First-principles data

Task: estimate the HSE06 result for a Be(Al) center in wurtzite AlN (No. 186) (charge 0, spin 1/2, about C3v symmetry, nucleus: N with 4 Al at 1.89 to 1.90 Å, 2.88 Å from the atom with the most spin, mean of 3 alike).
Answer: nitrogen-14 hyperfine interaction tensor eigenvalue closest to zero 1.08 MHz, ¹⁴N HFC principal value Aii (second largest in magnitude) 1.12 MHz, ¹⁴N HFC tensor principal value of greatest magnitude 8.45 MHz and core-polarization correction to the ¹⁴N Fermi-contact hyperfine coupling -2.28 MHz